DFT results

Within PBE0, barium azide (Ba(N3)2) (space group P21/m, no. 11) is found to have a band gap by PBE0 of 5.84 eV.